Calculated properties

| crystal | symmetry | system | theory | remark | calculated band gap [eV] | experiment |
|---|---|---|---|---|---|---|
| rhombohedral Ti<sub>2</sub>CoRuSi<sub>2</sub> | R3m | - | DFT-LDA | - | 0.00 | - |
| BaCu2O2 | I41/amd | -1% uniaxial strain along [100] | GGA-PBEsol | - | 1.33 | - |
| monoclinic Na<sub>3</sub>CrH<sub>6</sub> | C2/m | ε<sub>biax</sub> = -1% in the (001) plane | HSE06 hybrid DFT | - | 4.47 | - |
| triclinic C<sub>36</sub>H<sub>30</sub>N<sub>4</sub> | P-1 | under 2 GPa pressure | r2SCAN+D3(BJ) | - | 0.80 | - |
| tetragonal FeCoNi<sub>2</sub> | I4/mmm | ε<sub>biax</sub> = -2.4% in the (001) plane | AM05 | - | 0.00 | - |
| tetragonal NbMoAl<sub>6</sub> | P4/mmm | - | DFT-LDA | - | 0.00 | - |
| monoclinic TaNb<sub>2</sub>Mo<sub>8</sub> | C2/m | ε<sub>biax</sub> = +2% in the (001) plane | HSE06 hybrid DFT | - | 0.00 | - |
| orthorhombic RbNa<sub>2</sub>P | Pmmn | - | SOGGA11-X | - | 2.13 | - |
| TiMn2S6 | C2/m | at 2 GPa | rev-vdW-DF2 | - | 0.00 | - |
| tetragonal U<sub>2</sub>Pt<sub>2</sub>In | P4/mbm | - | DFT-LDA | not the ground state | 0.00 | band gap = 0 eV (U3Si2 type, a metal, no gap) |
| cubic CoNi<sub>3</sub>Se<sub>4</sub> | P-43m | -1.5% biaxial strain in (110), no Poisson relaxation | mBEEF | - | 0.00 | - |
| RbAu2PSe4 | I222 | - | HSE06 hybrid DFT | doubtful: two programs disagree under PBEsol | 2.24 | - |